{"formula": "GaAl3", "sg": "Pm-3m", "case": "spin-orbit: if heavy", "xc": "r²SCAN with the coupling to phonons", "linear specific heat coefficient γel (r2SCAN, incl. any SOC correction) [mJ/(mol K²)]": 5.37}